crystal  symmetry  system  functional  mean density of states in a window of roughly ±0.4 eV centred on EF [states/eV per atom]
ruthenium rhodium telluride (RuRhTe4)  P21/c, No. 14  neutral tellurium monovacancy (V_Te) (next to 2 Rh, 1 Ru and 1 Te), cell size N_atoms = 24  HSEsol  0.304
hafnium vanadium carbide (Hf3VC4)  Pm-3m, No. 221  neutral vanadium monovacancy (v_V), cell size N_atoms = 32  BEEF-vdW  0.278
barium silver aluminum hydride (BaAgAlH6)  F-43m, No. 216  substitutional cadmium on the aluminum site (Cd_Al), sublattice concentration 1/4  DFT-LDA  0.093
Ta2AlC MAX phase  P63/mmc, No. 194  substitutional silver on the tantalum site (Ag_Ta), sublattice concentration 1/16  vdW-DF3-opt1  0.335
Ir7Rh intermetallic  Fm-3m, No. 225  neutral rhodium monovacancy (V_Rh), cell size N_atoms = 32  HSEsol  0.751
CuSn4 intermetallic  Ccce, No. 68  -  DFT-LDA  0.433
Pt5Ge2  C2/c  -  DFT (r2SCAN)  0.465
CaTiNbIr2 intermetallic  I-4m2, No. 119  -  HISS  0.474